Simulation summary

formula  space group  case  experiment  theory  remark  average electron effective mass [mₑ]
rhombohedral Lu6TeO12  R-3  in the Sc6TeO12 lattice  -  SOGGA11  -  0.78
monoclinic Ag2CdSiS3Te  Pc  -  -  DFT-r2SCAN  -  0.22
monoclinic PbSe3  P21/m  -  -  r2SCAN+rVV10  -  0.23
dolomite CaMgC2O6  R-3  under uniaxial strain of +0.8% in the [11-20] direction  -  DFT-HSE06  -  1.56
tetragonal CsRbOsO4  I-4  I-4-type order, 78% pairs of dissimilar atoms  -  DFT (LDA)  -  2.61
monoclinic C2H12Ga2N2  P21/c  -  -  MVS  -  1.20
InGaAl2BP5  Cm  -  -  DFT-r2SCAN  -  0.36
orthorhombic ScAl2GaN4  Cmmm  -  -  revTPSS  -  0.51
C2H6Mg  P21/c  -  -  HSE06+D3  -  0.47
tetragonal K2CdGeO4  I-4  -  -  DFT-r2SCAN  -  0.41
Cs2NaLi2Br5  P1  -1.5% uniaxial strain along [100]  -  DFT-r2SCAN  -  0.39
rhombohedral Sn2LaTaO6  R-3  -  -  DFT-r2SCAN  -  0.50
zinc-blende magnesium selenide  -  -  -  mBEEF  -  0.24
BaMgAg2As2O8  P-3  -  -  DFT-HSE06  -  0.36
trigonal Rb2NaCoH6  P-3m1  -  -  PBEsol+SOC  doubtful  0.51
trigonal Ga2Zn2O5  P-3m1  -  -  rev-vdW-DF2  -  0.24
beta-gallium monosulfide  -  -  -  rev-vdW-DF2  -  0.18
rhombohedral CuNbO3  R-3  -  -  DFT (LDA)  -  2.00
monoclinic Na2ScSbSe2S2  P2/m  -  -  DFT-PBEsol  doubtful  0.70
orthorhombic Ga4BPAs4  Imm2  -  -  TASK  -  0.30
monoclinic CaSb4  P21/c  -  -  DFT-r2SCAN  -  0.44
vacancy-ordered double perovskite Rb2SeBr6  Fm-3m  -  -  HSEsol  -  0.35
triclinic C5H3BrN2O2  P1  under 4 GPa  -  r2SCAN+D3(BJ)  -  1.70
trigonal Sn2PtS6  P-3m1  -  -  r2SCAN+rVV10  -  0.45
Ba3P2O8  R-3m  -  -  DFT-r2SCAN  -  1.00
trigonal HgZn3S4  P3m1  +2% biaxial strain parallel to (0001)  -  GLLB-SC  -  0.16
tetragonal CdTe (cadmium(II) telluride)  P42/mnm  shear strain of +1.12% between the [001] and [110] directions  unstrained CdTe (F-43m): electron mass 0.11 m_e (density-of-states)  MVS  -  0.18
monoclinic C6FI2N3O6  C2  -  -  rVV10  doubtful  3.39
monoclinic InSc3O6  Cm  -  -  TPSS  -  0.59
monoclinic Sr2ZrPbO6  C2/m  -  -  DFT-HSE06  -  0.39
tetragonal Cs2NaSbO4  I-4  -  -  DFT-r2SCAN  -  0.46
C10H8BrN3O2  P21/m  -  -  HSE06+D3(BJ)  doubtful  8.10